First-principles data

ωB97M-V/SMD//B3LYP-D4 with no outer waters predicts that the triply charged cation [Cu(NH3)4(H2O)]³⁺ in water (five-coordinate square pyramid, singlet state) has an intrinsic atomic orbital charge on Cu of 1.49 e, a mean intrinsic atomic orbital charge per ammonia ligand of 0.37 e, an intrinsic atomic orbital charge on the water ligand of 0.04 e and an intrinsic atomic orbital charge on the most positive H of 0.429 e.